DFT results

Task: estimate the r2SCAN meta-GGA result for MgCdO2 [R3m].
Answer: energy difference ΔE with respect to the R-3m phase 96.64 meV/atom

Q: What does PET-OMAD-S (machine-learned potential) give for yttrium hypocarbide (Y2C) [P63/mmc]?
A: The energy difference ΔE with respect to the R-3m phase is 16.01 meV/atom.